DFT results

Within PBEsol, orthorhombic GaCr2VB4 in Pmmm, No. 47 is found to have a compression modulus of 259 GPa.